Simulation summary

Calculations on a single silver adatom at a close-packed step of Ta(110) with transition-state theory on RPBE with PBEsol's prefactor (remark: the same calculation in r2SCAN+rVV10 missed its lab check on barriers) yield a ledge-diffusion hop rate per path along the step bottom at 25 °C of 1.8e+08 s⁻¹, a ledge-diffusion hop rate per path along the step bottom at 100 °C of 1.1e+09 s⁻¹, a ledge-diffusion hop rate per path along the step bottom at 250 °C of 9e+09 s⁻¹ and a ledge-diffusion hop rate per path along the step bottom at 400 °C of 2.9e+10 s⁻¹.
Calculations on the surface reaction HCOOH* → CHOH* + O* on the (110) face of molybdenum with 1.1 preadsorbed C6H5CH3 per nm² (1.75 nm² cell) with optB88-vdW//rev-vdW-DF2 (remark: not checked against measurements) yield a reaction energy with each species adsorbed separately of -0.98 eV.
With r2SCAN meta-GGA, we obtain for an oxygen interstitial defect next to a substitutional chlorine impurity at the carbon site in 4H-carborundum (4H polytype, charge 0, Cs symmetry, atom: the defect's O, with 3 Si as neighbours) an on-site force constant along the stiffest axis (all other atoms fixed) of 45.8 eV/Å², a second-largest eigenvalue of the single-atom Hessian (all other atoms frozen) of 17.3 eV/Å² and a lowest eigenvalue of the single-atom Hessian (all other atoms frozen) of 8.91 eV/Å².
Calculations on the band of the bend of OH bonded to Ga and Hf (mixed with the Hf-O stretch of O bonded to Ga and Hf; Hf-O stretch of OH bonded to Hf; one mode per cell) at the reacting site after the step Hf-O-H* + GaMe3 → Hf-O-GaMe2* + CH4 (earlier: HfCl4 binds at O-H and loses Cl as HCl, then H2O replaces the grafted group's Cl with OH, releasing HCl (three times)) on α-cristobalite SiO2(101) with a single-silanol density of 4.9 nm⁻² (1.6 nm² cell) with rev-vdW-DF2 (remark: such values missed their lab check in r2SCAN+rVV10; the product may have lower forms) yield an ω_harm of 629 1/cm.
With RPBE//r2SCAN+rVV10, we obtain for the removal of one surface atom as Si(g) on initially clean Si(100)-p(2×2) with buckled dimers after adsorption of 6.8 S atoms per nm² (1.18 nm² cell) (remark: not checked against measurements; a rebuilt layer, which a real surface needn't reach; an upper bound) a removal energy of the most easily removed site found, with surface species providing any ligands of 5.23 eV.
With r2SCAN with semicore states, we obtain for an O atom (bonded to 1 In and 2 Ga at 1.92 to 2.06 Å) in amorphous InGaO_x (In/Ga = 2/1) (defect-free, quenched sample 5) (remark: such values missed their lab check; a learned potential made the glass) a nuclear quadrupole coupling constant C_Q of ¹⁷O of 6.20 MHz.
Calculations on the CO adsorbate on the silicon-terminated (111) face of NiSi2 already covered by 10.4 additional silicon atoms per square nanometer (1.15 nm² cell) with rev-vdW-DF2 yield a r(C–O) within the adsorbate of 1.14 Å.
Calculations on antimony atoms randomly occupying copper lattice sites in copper (Cu) (Fm-3m) (12.0 per 100 lattice sites, atoms at rest, averaged over directions) with LDA + Kubo-Greenwood on PBEsol geometries (remark: the lattice partly rebuilt itself on relaxing; a cell changed shape, which a film might not allow) yield a residual resistivity ρ_0 of 43.1 μΩ-cm and a ρ_res/c (c = defect concentration) of 3.6 μΩ cm per % of sites.
With r2SCAN+rVV10//rev-vdW-DF2, we obtain for (CH3)2NNH2(ads) → CH3N(CH2)NH2(ads) + H(ads) on Ru(0001) at a CO precoverage of 9.8 nm⁻² (1.02 nm² cell) (remark: the same calculation in rev-vdW-DF2 missed its lab check on clean surfaces' barriers; the layer rearranges into a higher form than its reference, and a lower one may exist; any barrier to entering the layer is left out) a transition-state energy relative to the gas-phase reactant of -1.08 eV.
With LAK ΔSCF on r2SCAN geometries, we obtain for a Zn atom (neighbours O at 1.89, 1.89, 1.97 and 2.09 Å; nearest metal Zn at 2.74 Å) in a-In–Ga–Zn–O with cation ratio In:Ga:Zn = 1:4:1 (defect-free, quenched sample 8) (remark: not checked against measurements; a learned potential made the glass) a zinc 2p core-level binding energy minus its mean value in the film without defects of -0.26 eV.
With RPBE//r2SCAN+rVV10, we obtain for the ligand transfer F* + HCl → Cl* + HF, which hands Cl to a top Al atom (originally bonded to 6 F) on α-AlF3(01-12) at its sixfold site (1.92 nm² cell) (remark: r2SCAN+rVV10 missed its lab check on barriers; a higher saddle may lie on the way; a lower path may exist; a more strongly bound state lies off this path; the barrier may be largely the molecule's release from another site; the saddle may be that of another motion) an overall barrier including desorption (largest rise from any state to a later one) of 0.98 eV.
Calculations on Re_2 on unpassivated Ge(100) p(2×2) (buckled-dimer reconstruction) (lowest form found, including any reaction with the surface) with r2SCAN+rVV10 (remark: this method missed its lab check; an atom lies within the surface; the lowest form lies wholly beneath the top layer; it reacts with the surface, and a lower structure may well be missing) yield an island binding energy per atom with respect to well-separated adatoms (> 0 if bound) of -0.05 eV, an E_form per atom (vs. bulk metal) of 1.70 eV and a mean adsorption energy per atom relative to free atoms (positive = exothermic) of 6.26 eV.